Q: What does PBEsol give for a periodic (001) heterostructure of alternating SrZrO$_3$ and BaZrO$_3$ perovskite layers (alternating layers 1 and 1 cation planes thick, unstressed, P21/m structure, pseudocubic setting with a ≤ b) (remark: not checked against measurements)?
A: The unit-cell dimension a is 4.122 angstrom, the lattice parameter b is 4.149 angstrom, the unit-cell dimension c is 4.139 angstrom, the formula-unit volume is 70.78 Å^3, the average bond angle at the anions bridging octahedra is 162.1 ° and the largest cell-angle deviation Δθ$_{max}$ from 90° is 0.1 °.

Q: What does r2SCAN give for vacancy-mediated bismuth diffusion in IrAl (#221) (substitutional on the Ir site, paired with V_Ir)?
A: The q$_{Bader}$(Bi) at the transition state is -0.13 e, the local magnetic moment on Bi in the transition state is 0 Bohr magnetons, the V$_{rel}$ (saddle point) is 19.7 Å^3, the shortest Bi–Al separation in the transition-state geometry is 2.72 angstrom and the shortest Bi–Ir separation in the transition-state geometry is 2.74 angstrom.

Q: What does G0W0@ωB97X-D3(BJ)//ωB97X-D3(BJ) give for gaseous TiF(OH) (name: fluoro(hydroxo)titanium) (remark: not checked against measurements)?
A: The ionisation energy of occupied level 1, counted from the highest, degenerate levels grouped is 7.3 eV, the ionisation energy of occupied level 2, counted from the highest, degenerate levels grouped is 8.8 eV, the ionisation energy of occupied level 3, counted from the highest, degenerate levels grouped is 12.1 eV, the ionisation energy of occupied level 4, counted from the highest, degenerate levels grouped is 13.9 eV, the ionisation energy of occupied level 5, counted from the highest, degenerate levels grouped is 14.3 eV and the ionisation energy of occupied level 6, counted from the highest, degenerate levels grouped is 17.0 eV.

Task: estimate the PBEsol result for C interstitial at the 1/2⟨111⟩ 71° mixed dislocation in tantalum (#229) (slip vector 1/2⟨111⟩ on (110), line sense along ⟨111⟩, one defect per 8.5 Å of dislocation length).
Answer: nearest-neighbor distance of C at the dislocation core 2.12 angstrom, net charge of C at the dislocation core from Löwdin population analysis -0.66 e, lowest-energy site to core center distance 2.8 angstrom and excess Voronoi volume of its most stable site in the clean dislocation core 2.8 %